Q: What does hybrid DFT (HSE06) give for Gd2CF2 (P-3m1)?
A: The calculated band gap Eg is 1.85 eV.